Simulation summary

r2SCAN predicts that W diffusion via vacancies in Ru₂Al₃ in I4/mmm (occupying the Al lattice site, associated with a missing Al atom) has a net Bader charge of the W atom in the transition state of -0.25 e, a local magnetic moment on W in the transition state of 0 μ_B, a V_rel (saddle point) of -5.4 Å^3, a shortest W–Ru separation in the transition-state geometry of 2.44 angstrom and a shortest W–Al separation in the transition-state geometry of 2.64 angstrom.
r2SCAN on r2SCAN+rVV10 geometries predicts that a W atom (in F5W; bonded to 5 F, and to O of the surface) of the adsorbed product of the step O-H* + WF6 → O-WF5* + HF on rutile SnO₂(110) hydroxylated to 4.7 terminal OH and 4.7 bridging OH per nm² (at a coverage of 0.78/nm²) (remark: the product may have lower forms; less sure, as electrons probably drifted into a level that the hole pulls down) has a Bader charge on core-ionised W, counting the hole's positive charge of 3.19 e and a Bader electrons gained by the adsorbate upon core-hole creation (overestimates the charge transfer) of 0.47.
r2SCAN on r2SCAN+rVV10 geometries gives a surface W atom (bonded to H and 10 W, and to Si of the adsorbate; 0.1 Å above the adsorbate-free surface's top heavy atom; one of 3 alike) beside reacted SiH2 (split into Si (on W) and 2 × H (on W)) on clean W(110) surface (at a coverage of 0.88/nm²) (remark: other products may be lower) a ground-state q_Bader(W) of 0.23 e, a Bader charge on core-ionised W, counting the hole's positive charge of -0.37 e and a CLS_max − CLS_min for W 4f7/2 over like atoms (initial state) of 0.26 eV.
r2SCAN predicts that interstitial W in amorphous Si₄O₅N₂ (charge q = +1, average of all cells) (remark: a learned potential made the glass; an electronic state is unsure) has a q_Bader(W) at the migration saddle of 1.04 e, a net spin moment at the transition state of migration of 2 μ_B, a d_NN(W) at the migration transition state of 1.96 angstrom and a distortion energy of the amorphous matrix at the saddle point for migration of 4.78 eV.